compound; system; functional; remark; core-level C 1s binding-energy shift (relative to C bonded to 3 H and Si in gaseous Sb(SiMe3)3) [eV]
SiO2(101) (α-cristobalite, single SiOH: 4.9 nm⁻²); "C atom (in C6H18SbSi2Sn; bonded to 3 H and Si; one of 6 alike) of the adsorbed product of the step O-SnCl* + Sb(SiMe3)3 → O-Sn(Sb(SiMe3)2)* + SiMe3Cl (earlier: SnCl2 binds at O-H and loses Cl as HCl), adsorbed at a surface density of 0.61 × 10¹⁴ per cm²"; PBEsol ΔSCF on r2SCAN+rVV10 geometries; "not checked against measurements; the product may have lower forms; less sure, as electrons probably drifted into a level that the hole pulls down"; -0.18